r2SCAN run on CaPd2GaGe (P4/nmm), neutral Ge-on-Pd antisite (4-fold site), 30-atom cell finished: average DOS within approximately ±0.4 eV of the Fermi level = 0.459 states/eV per atom
vdW-DF2 run on TiTa5Nb2 (I4/mmm) finished: average DOS within approximately ±0.4 eV of the Fermi level = 1.449 states/eV per atom
BEEF-vdW run on MgZrPd2 (Cmcm) finished: average DOS within approximately ±0.4 eV of the Fermi level = 0.678 states/eV per atom
HSE06 run on Ti3AgS6 (P-31c) finished: average DOS within approximately ±0.4 eV of the Fermi level = 0.347 states/eV per atom